Simulation summary

We ran DD-r2SCANH on ordered Ga0.5Al2.5N2P (#8) and found that its calculated widest gap near the Fermi level is 1.604 eV and its calculated gap between filled and empty levels is 1.604 eV.
When Ti(Rh)[0] in TiRh4Zn2Ge (#123) (supercell size: 32 atoms) is calculated with r²SCAN, the density of states within about 0.4 eV of the Fermi level is 0.431 states/eV per atom.
When the (11-20) surface of BaCaPt2Ga2 (P-3m1) (4.4 Å film) is calculated with r2SCAN+D3(BJ) (remark: doubtful), the density of states within about 0.2 eV of the Fermi level is 0.247 states/eV per atom.
When a (101) slab of Ti4VGe3 (#140) (11.1 Å slab) is calculated with r²SCAN, the density of states within about 0.2 eV of the Fermi level is 0.885 states/eV per atom.
When Cd(Pd) (next to 6 Ag, 4 Pd and 2 Sn) in Pd3Ag2Sn (#12) (1-in-18 replacement) is calculated with HSE, the density of states within about 0.4 eV of the Fermi level is 0.251 states/eV per atom.
When Sb(Ge) in Zr3TiVGe3 (#162) (1-in-12 replacement) is calculated with HSE, the substitution energy is 0.53 eV.
When a (010) film of CdNiF4 (about 10 Å thick ({110} on the underlying tetragonal axes)) is calculated with GGA-PBEsol, the lattice constant a is 3.238 Å, the lattice constant b is 6.932 Å, the mean distance to the nearest neighbour is 2.040 Å and the height between the outermost atoms is 9.398 Å.
When CdHgZn2S4 (I-4) is calculated with LDA, the energy of mixing from HgZnS2 and CdZnS2 in the I-42d structure is -0.117 meV/atom.
When the (100) surface of Ca2AsH (P4/nmm) (6.5 Å film) is calculated with GGA-PBEsol, the ionization potential is 3.17 eV.
When Cd(Ga) in ZrNi4Ga (#216) (1-in-4 replacement) is calculated with r²SCAN, the lattice constant a is 6.757 Å, the mean distance from the doped site to its 16 nearest neighbours is 2.854 Å and the change in volume per atom is 1.186 %.
When HfTiN (P3m1) is calculated with HSEsol, the calculated band gap is 0.00 eV.
We ran optPBE-vdW on Mo4IrPt2Ni (Amm2) and found that its volume is 15.0 Å³/atom.
We ran r²SCAN on In(Ir) in IrCo5Ni (#107) (1-in-5 replacement) and found that its lattice constant a is 2.583 Å, its lattice constant c is 24.23 Å, its mean distance from the doped site to its 12 nearest neighbours is 2.681 Å and its change in volume per atom is 1.240 %.
We ran RS-DDH on Sc(Ti) in half-Heusler TiRhSb (1-in-8 replacement) (remark: doubtful) and found that its net spin moment of the cell is 0.249 μB and its largest spin moment on one atom is 0.029 μB.
When a (001) slab of Au3Ag2In (#10) (19.2 Å slab) is calculated with TM, the density of states within about 0.2 eV of the Fermi level is 0.304 states/eV per atom.
We ran GGA-PBEsol on Cu(In) (4-fold site) in Pt3In7 (#229) (1-in-28 replacement) and found that its density of states within about 0.4 eV of the Fermi level is 0.282 states/eV per atom.
When a (0001) slab of Cu3In2 (#164) (21.5 Å slab) is calculated with LDA (remark: doubtful: it includes the strain energy of another functional's geometry), the surface energy is 1.19 J/m2.
We ran r²SCAN on ScCuAg4 (#160) and found that its density of states within about 0.4 eV of the Fermi level is 0.512 states/eV per atom.
When a (100) slab of SrPtAuAl5 (#44) (10.3 Å slab) is calculated with HSE, the work function is 4.11 eV.
We ran rVV10 on Zr(Y) (9-fold site) in Y2I3 (#12) (1-in-12 replacement) and found that its calculated widest gap near the Fermi level is 0.412 eV and its calculated gap between filled and empty levels is 0.412 eV.
We ran GGA-PBEsol on a (10-10) slab of MgZn2-type YRu2 (4.5 Å slab) and found that its calculated band gap is 0.00 eV. In experiments on bulk YRu2 (C14, P63/mmc), the band gap is 0 eV (a metal, no gap).
We ran LDA on HfSn2S2Te2Se2 (#8) (remark: doubtful: it includes the strain energy of another functional's geometry) and found that its energy of mixing from HfSn2S2Se4 and HfSn2S2Te4 in the Cm structure is -0.373 meV/atom.
When a nanosheet of CrGaSe3 (#11) (2-layer slab) is calculated with HSE, the calculated band gap is 1.43 eV.
When Sr(i)[0] in SrPb2F6 (#71) (36-atom cell, chemical potentials of the pure elements) is calculated with OFR2 (remark: doubtful: it includes the strain energy of another functional's geometry), the formation energy is -1.15 eV.